DFT results

compound; symmetry; system; theory; remark; substitution energy [eV]
V7Ge; Pm-3; In substituting for Ge, 1 in 4; PBEsol; -; 2.05
rutile germanium dioxide; -; Se atom occupying an O lattice site, 1 in 32; r2SCAN; -; 7.26
Ag8As; No. 139; Zn atom occupying an Ag lattice site (next to 11 Ag and 1 As), 1 in 24; r2SCAN; -; 0.00
In6GaP7; No. 1; Se atom occupying a P lattice site (site 2 of 4), 1 in 14; LDA; doubtful: it includes the strain energy of another functional's geometry; 0.16
Ti2MoAl5; No. 123; Zr atom occupying a Ti lattice site (site 2 of 2), 1 in 8; MACE-MPA-0 (machine-learned potential); -; 0.20
Ti2Rh; No. 139; Cu atom occupying a Ti lattice site, 1 in 18; PBEsol; -; 1.44
Ti2Mo4Si5; No. 15; As atom occupying a Si lattice site (next to 6 Mo, 3 Si and 1 Ti), 1 in 20; BEEF-vdW; doubtful: it includes the strain energy of another functional's geometry; 0.92
Al8C3N4; No. 166; S atom occupying a N lattice site (site 2 of 2), 1 in 12; r2SCAN; doubtful; 2.56
Ag3Cu; No. 129; Zn atom occupying an Ag lattice site (site 3 of 3), 1 in 24; PET-OMat-S (machine-learned potential); -; -0.28
Ag3In; No. 12; Cd atom occupying an In lattice site, 1 in 8; MS-B86bl; doubtful: it includes the strain energy of another functional's geometry; 0.02
Zr4GaSb; No. 124; Hg atom occupying a Ga lattice site, 1 in 4; r2SCAN+SOC; doubtful: it includes the strain energy of another functional's geometry; 1.17
Zr3GeN2; No. 194; Hf atom occupying a Zr lattice site (3-fold site), 1 in 18; HSE06; doubtful: it includes the strain energy of another functional's geometry; 0.23
In7P6As; No. 160; Ge atom occupying an In lattice site (site 2 of 7), 1 in 21; r2SCAN; doubtful; 1.49
MgZn5S3Te3; No. 156; Se atom occupying a S lattice site (next to 4 Zn), 1 in 9; PBEsol; -; 0.07
paramelaconite (Cu4O3); -; Br atom occupying an O lattice site (site 1 of 2), 1 in 12; HSE06; doubtful: it includes the strain energy of another functional's geometry; 3.47
Cd5HgSeTe5; P3m1; Zn substituting for Hg, 1 in 4; r2SCAN; -; -0.71
KNa2Cu3P2; No. 166; Zn atom occupying a Cu lattice site, 1 in 12; r2SCAN+rVV10; -; 0.49
HfVF6; No. 225; Ti atom occupying a vanadium lattice site, 1 in 4; SOGGA; doubtful: it includes the strain energy of another functional's geometry; -0.12
Be5Zn5S8Te2; Cm; Cu substituting for Zn (site 3 of 5), 1 in 10; PBEsol; -; 0.71
stannite Cu2HgSiTe4; -; Ge atom occupying a Si lattice site, 1 in 5; HSE06; -; 0.06
MgRhSb; No. 216; Sn atom occupying a Mg lattice site, 1 in 8; TM; -; -0.10
YPd5Al2; No. 69; Sn atom occupying an Al lattice site, 1 in 8; rev-vdW-DF2; doubtful: it includes the strain energy of another functional's geometry; 1.99
pentaniobium trisilicide; No. 69; Ir atom occupying a Nb lattice site (site 1 of 3), 1 in 20; r2SCAN+SOC; doubtful: it includes the strain energy of another functional's geometry; 0.44
Ti2Co6B; No. 225; Ru atom occupying a Co lattice site, 1 in 24; r2SCAN; doubtful; -0.16
2H-tungsten diselenide; No. 194; Fe atom occupying a W lattice site, 1 in 8; HSE06; doubtful: it includes the strain energy of another functional's geometry; 2.67
CaMgLa2; No. 123; Sr atom occupying a Ca lattice site, 1 in 8; AM05; doubtful: it includes the strain energy of another functional's geometry; 0.15
tritin tetroxide; No. 14; Pb atom occupying a Sn lattice site (3-fold site), 1 in 12; rVV10; -; 0.46
VW2B2; No. 127; C atom occupying a B lattice site, 1 in 12; PBEsol; -; 1.94
CuFeBr3I; No. 1; Se atom occupying a Br lattice site (site 2 of 3), 1 in 12; MACE-MPA-0 (machine-learned potential); -; 1.14
In4GaAl2P7; No. 44; Se atom occupying a P lattice site (site 3 of 7), 1 in 14; optB88-vdW; doubtful: it includes the strain energy of another functional's geometry; 0.47
Zr4AuGe; No. 124; Bi atom occupying a Ge lattice site, 1 in 4; PET-MAD-S 1.6 (machine-learned potential); -; 1.44
Ta2CrRu; No. 225; Cu atom occupying a Ru lattice site, 1 in 8; r2SCAN; -; 1.62